Relaxed structures from a DFT study of a Si vacancy near the interface of Si3N4 on Si(111)

They can include metastable forms and reference structures, such as a clean host or a free molecule. Learned potentials proposed many of the starting structures, and made any amorphous part.

A periodic cell (H50N166Si343, charge +1, net moment 1 μB), relaxed in HSE06:
559
Lattice="11.5491 13.3358 0 -11.5491 13.3358 0 -0.9832 0.6514 26.3475" pbc="T T T"
Si -4.126 19.83 0.439
Si 1.61 3.384 0.497
Si -4.114 6.506 0.461
Si -0.402 6.685 0.472
Si 1.605 16.73 0.483
Si -0.418 20.015 0.465
Si 3.61 6.923 0.562
Si 3.606 20.264 0.577
Si -5.86 10.213 0.713
Si 1.782 10.184 0.655
Si 5.688 10.201 0.71
Si 11.224 13.649 0.735
Si -0.328 13.653 0.715
Si -6.271 16.934 0.683
Si 5.283 16.939 0.71
Si 1.778 23.516 0.658
Si -8.057 13.522 0.756
Si 3.488 13.529 0.77
Si -2.227 10.239 0.926
Si -2.229 23.571 0.93
Si -2.199 3.386 0.999
Si -2.205 16.716 0.982
Si -4.067 13.526 1.138
Si 1.645 5.685 1.189
Si 7.489 13.522 1.155
Si 1.636 19.027 1.188
Si -0.23 9.002 1.261
Si -0.235 22.332 1.263
Si 7.477 8.846 1.387
Si -4.073 8.857 1.39
Si -7.864 9.113 1.468
Si 3.685 9.101 1.45
Si -9.969 12.399 1.495
Si 1.573 12.402 1.486
Si 5.467 12.404 1.542
Si -6.108 19.092 1.52
Si 5.445 19.102 1.532
Si -2.218 5.666 1.597
Si -6.084 12.409 1.555
Si -8.058 15.719 1.563
Si 3.484 15.728 1.565
Si -4.288 15.818 1.604
Si 7.269 15.816 1.614
Si -2.234 18.993 1.591
Si -0.219 2.411 1.725
Si -0.223 15.751 1.708
Si -2.119 12.432 1.789
Si 9.435 12.423 1.806
Si 1.673 5.695 3.676
Si -0.224 9.024 3.715
Si 1.667 19.042 3.676
Si -0.223 22.36 3.723
Si -4.103 8.996 3.793
Si 7.452 8.987 3.791
Si -7.912 9.087 3.841
Si 3.639 9.062 3.811
Si -2.193 5.721 3.937
Si -9.912 12.408 3.874
Si -6.065 12.426 3.902
Si 1.632 12.407 3.86
Si 5.488 12.418 3.885
Si -7.988 15.731 3.914
Si 3.558 15.737 3.912
Si -2.213 19.049 3.942
Si -6.038 19.086 3.89
Si 5.514 19.096 3.898
Si -0.236 2.389 4.038
Si -0.244 15.73 4.022
Si -4.167 15.765 3.95
Si 7.395 15.766 3.953
Si -2.123 12.406 4.073
Si 9.431 12.4 4.088
Si 1.695 7.915 4.531
Si 1.697 21.26 4.547
Si 3.572 4.624 4.644
Si -2.151 7.963 4.614
Si -4.125 11.264 4.604
Si 3.575 11.282 4.608
Si 7.427 11.256 4.6
Si 3.567 17.968 4.636
Si -2.147 21.292 4.622
Si -0.228 4.637 4.665
Si -6.024 7.971 4.684
Si 5.527 7.962 4.673
Si -0.215 11.222 4.68
Si -7.973 11.31 4.667
Si -6.065 14.638 4.733
Si 1.673 14.605 4.742
Si 5.49 14.634 4.708
Si -0.236 17.978 4.658
Si 7.424 17.972 4.726
Si -0.209 24.558 4.699
Si -9.867 14.601 4.762
Si 9.34 14.649 4.762
Si -2.217 14.653 4.751
Si -4.148 17.96 4.752
Si 1.692 7.924 6.924
Si 1.699 21.273 6.946
Si -0.255 4.621 7.034
Si -6.036 7.977 7.038
Si -2.178 7.96 6.976
Si 5.519 7.968 7.026
Si -7.955 11.347 7.034
Si -4.137 11.3 6.982
Si -0.234 11.285 7.021
Si 3.594 11.288 6.952
Si 7.418 11.29 6.976
Si -7.96 17.943 7.039
Si -0.261 17.961 7.028
Si 3.588 17.951 7.025
Si -2.167 21.289 6.988
Si -0.228 24.626 7.044
Si -4.099 4.627 7.073
Si -9.862 14.626 7.114
Si -6.042 14.645 7.094
Si -2.212 14.635 7.103
Si 1.68 14.622 7.089
Si 5.517 14.637 7.059
Si 9.348 14.631 7.114
Si -4.14 17.946 7.115
Si -0.243 6.849 7.742
Si -2.196 10.192 7.711
Si 1.693 10.158 7.712
Si -2.192 23.525 7.722
Si 1.7 23.512 7.747
Si 3.606 6.825 7.792
Si -4.112 6.858 7.795
Si -6.048 10.21 7.815
Si 5.503 10.198 7.797
Si -0.259 13.527 7.841
Si 3.615 13.484 7.798
Si -4.109 20.19 7.793
Si -0.228 20.183 7.767
Si 3.606 20.161 7.808
Si -2.177 3.507 7.894
Si 1.658 3.524 7.865
Si -11.798 13.533 7.874
Si -4.141 13.509 7.887
Si 7.413 13.501 7.871
Si -7.933 13.559 7.937
Si -2.194 16.847 7.883
Si 1.654 16.86 7.853
Si 5.534 16.861 7.865
Si -6.061 16.837 7.963
Si -2.201 10.199 10.034
Si 1.694 10.194 10.035
Si -2.186 23.539 10.047
Si -4.137 6.846 10.143
Si -0.261 6.858 10.082
Si 3.641 13.476 10.131
Si -4.114 20.191 10.137
Si -0.225 20.173 10.115
Si 1.704 23.546 10.073
Si 1.637 3.553 10.243
Si 3.624 6.804 10.158
Si -6.053 10.214 10.176
Si 5.505 10.202 10.162
Si -0.248 13.563 10.212
Si 1.648 16.865 10.231
Si 3.627 20.133 10.177
Si -2.188 3.484 10.283
Si -4.146 13.509 10.286
Si 7.413 13.497 10.266
Si -11.779 13.581 10.256
Si -7.92 13.612 10.328
Si -2.212 16.82 10.261
Si 5.573 16.858 10.252
Si -6.039 16.828 10.4
Si -0.252 9.105 10.71
Si -0.238 22.436 10.726
Si -7.981 9.037 10.847
Si 3.566 9.039 10.828
Si -4.1 9.083 10.843
Si 3.618 15.707 10.836
Si -4.092 22.42 10.845
Si -2.195 5.755 10.873
Si -9.828 12.43 10.933
Si -2.17 12.383 10.882
Si 1.704 12.407 10.872
Si 9.392 12.393 10.898
Si -2.182 19.087 10.873
Si 1.65 5.8 10.956
Si 1.687 19.101 11.017
Si -6.067 12.384 11.146
Si 5.487 12.374 11.113
Si -0.275 15.787 11.123
Si -5.985 19.085 11.078
Si 5.552 19.072 11.112
Si -0.245 2.47 11.188
Si -4.095 15.692 11.235
Si 7.453 15.696 11.175
Si -8.055 15.85 11.25
Si -0.271 9.076 12.998
N -8.366 16.097 13.018
Si -0.234 22.497 13.011
Si 3.486 9.05 13.142
Si 3.636 15.697 13.134
Si -2.193 5.794 13.192
Si -4.133 9.052 13.159
Si -2.144 12.326 13.201
Si 9.414 12.365 13.219
Si 1.695 12.453 13.208
Si -2.183 19.166 13.191
Si -4.152 22.392 13.164
Si 3.481 22.384 13.159
Si 1.736 5.833 13.326
Si -9.738 12.602 13.274
Si 1.772 19.147 13.405
Si -5.978 18.983 13.497
Si -6.093 12.25 13.566
Si 5.429 12.326 13.55
Si 7.517 15.654 13.647
Si -0.273 15.898 13.558
Si 5.6 19.076 13.557
Si -0.147 2.579 13.668
Si -4.048 15.623 13.729
Si -8.005 17.68 13.791
Si -2.164 8.028 13.875
Si -0.169 11.249 13.884
Si -2.149 21.422 13.877
Si -0.115 24.701 13.903
Si 5.413 8.045 14
Si -6.107 8.093 14.009
Si -4.043 11.204 14.029
Si 7.473 11.238 14.021
Si 1.702 14.701 14.031
Si -9.476 14.979 13.97
Si 1.545 8.075 14.07
Si 3.652 17.824 14.094
Si 1.533 21.408 14.081
Si -0.254 5.037 14.213
Si -8.126 11.119 14.193
Si 3.417 11.125 14.168
Si -0.254 18.367 14.211
Si -3.908 4.659 14.347
Si -1.973 14.369 14.302
Si 9.61 14.414 14.329
Si 5.357 14.556 14.345
Si -3.913 17.984 14.324
Si -6.049 14.425 14.384
H -3.859 11.018 15.501
H 7.643 11.046 15.493
N -8.258 17.241 15.538
H 2.28 4.05 15.635
N -1.856 8.207 15.593
N -6.156 8.695 15.631
N 5.398 8.691 15.607
N 0.178 11.209 15.623
N -1.862 21.565 15.6
N 0.165 24.566 15.634
N 1.988 14.784 15.738
N 3.551 17.219 15.695
N -0.517 5.863 15.835
N 1.056 8.421 15.795
N -8.537 10.45 15.824
N 3.022 10.451 15.805
H 7.124 15.477 15.809
N -0.562 19.2 15.824
N 1.04 21.766 15.802
N -1.672 13.543 15.867
N 9.877 13.586 15.879
N -3.44 4.803 16.039
H -2.175 9.095 15.964
N -6.79 14.473 16.037
N -3.499 18.182 16.028
H -2.152 22.462 15.973
N 4.812 14.574 16.07
Si -8.257 15.378 16.109
H -5.406 8.347 16.223
H 6.187 8.401 16.177
Si -0.41 7.616 16.315
Si 1.356 10.097 16.32
Si 3.373 15.581 16.31
Si -0.42 20.949 16.318
Si 1.334 23.443 16.324
H 1.57 14.111 16.38
H -3.585 15.319 16.401
Si -7.238 9.566 16.638
Si 4.324 9.575 16.615
N -4.521 15.618 16.641
H -0.393 16.471 16.583
Si -1.865 18.356 16.636
H -0.278 3.21 16.743
Si -1.823 5.01 16.653
Si -0.537 12.371 16.668
Si -0.541 25.75 16.678
N 7.182 15.583 16.819
N -1.346 16.712 16.823
N -1.262 3.391 16.876
N -4.476 13.007 17.245
Si -2.737 13.272 17.204
Si 8.792 13.355 17.214
Si -4.496 17.268 17.184
Si -7.639 17.639 17.215
N 7.067 13.009 17.276
Si -5.594 14.468 17.331
Si 7.12 17.276 17.269
Si 4.046 17.731 17.286
N -6.038 17.813 17.33
Si 5.969 14.487 17.385
H 3.222 7.648 17.471
H -3.345 7.899 17.538
N 5.65 17.954 17.508
H 3.243 20.959 17.524
H -3.352 21.221 17.532
H 1.917 5.528 17.63
H -8.024 12.384 17.577
H 3.535 12.421 17.582
N -6.316 10.564 17.686
N 5.242 10.561 17.676
N -1.83 11.87 17.686
N 0.679 13.046 17.735
N -10.827 13.072 17.693
N -8.405 16.084 17.704
H 2.015 18.766 17.677
N -1.84 25.249 17.684
N 3.669 8.506 17.769
N 3.67 21.838 17.803
N 3.286 16.209 17.892
N 2.855 5.433 17.996
N -0.693 8.158 18.042
N 1.008 10.397 18.019
Si -4.928 11.503 18.035
Si 6.633 11.503 18.041
N 2.953 18.864 18.045
N 0.986 23.744 18.021
H -11.077 13.966 18.099
N -0.697 21.482 18.051
N -1.965 5.819 18.164
H 0.344 13.887 18.195
N -1.991 19.143 18.159
Si -1.906 2.713 18.307
Si -1.931 16.057 18.283
Si -2.262 7.444 18.401
N -2.214 14.381 18.399
N 9.392 14.376 18.449
Si -2.267 20.775 18.398
N -3.689 10.363 18.533
N 7.87 10.358 18.528
N -8.315 12.14 18.516
N 3.239 12.142 18.51
N -3.429 16.944 18.584
N -3.369 3.62 18.652
Si -9.983 11.938 18.702
Si 1.577 11.923 18.716
N -6.461 14.761 18.947
H -1.484 18.706 18.92
H -1.537 5.359 18.958
Si 0.099 9.337 19.038
N 5.146 14.76 19.019
Si 0.095 22.673 19.041
H 0.13 16.837 19.138
Si -2.288 24.547 19.145
H 0.136 3.534 19.193
Si 4.471 11.141 19.176
Si -7.081 11.152 19.19
Si -2.294 11.199 19.159
Si -7.104 8.377 19.311
Si 4.439 8.369 19.279
Si -7.864 15.837 19.336
N -5.412 8.107 19.376
N -0.633 16.237 19.418
N -5.419 21.447 19.354
N -0.6 2.892 19.451
N -5.652 12.082 19.466
N 5.899 12.055 19.485
H -4.26 14.396 19.498
H 7.334 14.405 19.548
Si 3.784 15.893 19.456
Si 3.039 5.55 19.705
Si -4.199 9.249 19.676
Si -4.198 22.584 19.67
Si 3.088 18.911 19.755
Si -2.899 14.003 19.922
H -9.948 14.952 19.91
H 1.691 14.986 19.932
N -3.065 7.78 19.996
N -1.194 10.145 20.013
Si 8.693 13.995 19.953
N -3.077 21.103 19.989
N -1.198 23.479 20.01
N 3.686 7.096 20.087
Si -5.986 13.6 20.136
Si -3.787 17.512 20.132
Si -3.754 4.172 20.189
Si 5.592 13.572 20.173
N -7.517 17.457 20.157
N -4.988 18.744 20.216
N 3.716 20.459 20.161
N -4.932 5.413 20.308
N 1.191 8.99 20.349
N -7.408 9.811 20.274
N 4.129 9.794 20.253
N -2.955 12.331 20.309
N 8.6 12.319 20.319
N 4.076 17.495 20.279
N -10.049 11.96 20.435
N 1.521 11.954 20.446
N -9.152 15.309 20.43
Si -4.727 20.337 20.448
N 1.195 22.334 20.35
N 1.518 6.091 20.524
Si -4.711 7.013 20.482
N 2.465 15.318 20.499
N 1.533 19.443 20.538
Si 2.206 7.671 20.815
H -2.463 7.889 20.818
Si 2.209 21.022 20.838
H -2.48 21.206 20.815
N -2.259 4.519 20.943
N -2.3 17.863 20.907
Si -1.179 3.145 21.027
Si -1.201 16.501 20.997
N -2.415 15.162 21.117
N -4.344 9.933 21.21
N 7.208 9.921 21.208
N -7.187 12.947 21.23
N 9.169 15.145 21.165
N -4.802 16.577 21.188
N 6.775 16.568 21.239
Si -6.082 17.731 21.157
Si 5.514 17.748 21.235
N 4.382 12.942 21.267
Si 1.37 10.473 21.371
Si 1.359 23.818 21.369
N -5.006 14.011 21.533
Si -8.789 12.508 21.598
Si 2.782 12.496 21.625
N 6.577 13.98 21.571
Si -3.803 11.539 21.709
Si 7.743 11.534 21.71
N 0.349 3.9 21.795
Si -1.327 10.089 21.79
N 0.307 17.255 21.764
Si -1.335 23.424 21.786
Si 0.666 5.564 21.906
Si -3.965 15.309 21.949
Si 0.653 18.909 21.896
Si -7.784 9.65 22.038
Si 3.776 9.63 22.021
Si 7.611 15.29 21.979
N -5.022 20.671 22.12
N -5.014 7.358 22.153
Si -9.5 15.313 22.173
Si 2.097 15.288 22.21
N -8.81 10.94 22.329
N 2.751 10.917 22.333
N 2.741 8.238 22.358
N 2.722 21.599 22.386
Si -2.117 5.036 22.532
N -0.832 6.197 22.533
Si -4.947 8.982 22.546
N 0.158 10.428 22.518
Si -6.07 13.141 22.538
Si -2.135 18.369 22.502
N -0.855 19.535 22.517
Si -4.939 22.294 22.535
N 0.149 23.758 22.52
N -2.421 11.16 22.593
Si 5.498 13.129 22.575
N -2.427 24.491 22.6
N -9.133 13.694 22.723
N -1.933 8.692 22.76
N 2.438 13.669 22.771
N -6.387 18.31 22.814
N -1.943 22.023 22.754
N 5.2 18.32 22.881
N -5.016 11.905 22.983
N 6.533 11.875 23
H 2.617 5.492 23.088
N 5.086 9.532 23.051
N -6.468 9.564 23.064
H 2.587 18.808 23.11
N -10.957 15.251 23.188
N 0.617 15.266 23.177
N -8.236 16.038 23.213
N -3.483 5.515 23.33
N 1.696 5.883 23.273
N 3.348 16.024 23.253
N -3.506 18.828 23.307
N 1.671 19.217 23.28
N -1.598 3.603 23.396
Si -5.082 6.113 23.399
N -1.613 16.927 23.362
Si -5.106 19.426 23.362
Si 0.1 3.519 23.497
Si 0.089 16.861 23.469
N -3.754 15.24 23.644
Si -1.06 7.471 23.659
N 7.813 15.238 23.675
Si -1.078 20.801 23.653
Si 1.979 7.539 23.767
Si -2.639 9.921 23.788
Si 1.962 20.873 23.78
Si -2.646 23.247 23.787
N -6.601 13.911 23.977
N 4.972 13.9 24.017
Si -8.266 14.421 23.993
Si 3.308 14.41 24.034
Si -7.171 17.188 23.971
Si 4.405 17.186 24.012
N 0.434 8.204 24.128
N -4.26 9.549 24.073
Si 5.947 10.637 24.062
Si -5.599 10.672 24.063
N 0.413 21.532 24.136
N -4.262 22.852 24.07
Si 0.194 9.939 24.178
Si 0.183 23.268 24.179
Si -5.208 14.861 24.538
Si -2.421 2.666 24.592
Si 6.362 14.858 24.57
Si -2.433 15.998 24.567
N -5.965 16.319 24.845
N -1.375 10.16 24.905
Si -10.962 15.041 24.896
Si 0.592 15.059 24.889
N 5.604 16.313 24.891
N -1.385 23.489 24.909
Si -3.186 5.704 25.013
H 3.905 7.967 24.965
H -9.53 11.175 24.968
H 2.03 11.179 24.97
Si -3.209 19.029 24.99
H 3.885 21.315 24.972
N -1.857 6.874 25.138
N 0.616 16.835 25.147
N -4.833 19.771 25.132
N -1.882 20.2 25.129
N 0.633 3.484 25.164
N -4.806 6.455 25.161
N 2.963 7.651 25.166
H 4.957 12.237 25.21
H -6.609 12.263 25.214
H -5.29 16.992 25.201
H 6.285 16.986 25.236
N 2.948 20.986 25.18
N 1.132 10.825 25.269
H -1.412 11.083 25.318
N -1.199 14.809 25.334
H -8.186 18.899 25.305
H 3.387 18.908 25.324
N 1.125 24.151 25.272
H -1.424 24.415 25.313
N -1.194 1.47 25.357
N 5.066 11.236 25.372
N -6.477 11.265 25.378
N -9.383 14.326 25.364
N 2.163 14.339 25.381
N -7.672 18.029 25.369
N 3.886 18.03 25.397
N -2.996 4.036 25.599
H -3.901 13.33 25.594
H 7.675 13.326 25.618
N -3.01 17.365 25.579
H -3.399 11.273 25.835
H 8.146 11.273 25.839
N -4.5 14.104 25.847
N 7.079 14.101 25.873
